| Crystal | Symmetry | Method | Result |
|---|---|---|---|
| Ag₂Nb₄O₇(SeO₃)₄ | P1̄, No. 2 | r²SCAN | elastic tensor component C45 7.1 GPa; elastic tensor component C46 -2.4 GPa; elastic tensor component C56 -1.8 GPa |
| Cs₂GeTeS₂ | C2/m, No. 12 | r2SCAN+rVV10 | m_e* along c 1.4 mₑ; electron effective mass m* parallel to the reciprocal axis a* 3.0 mₑ; conduction-band effective mass along b 3.5 mₑ |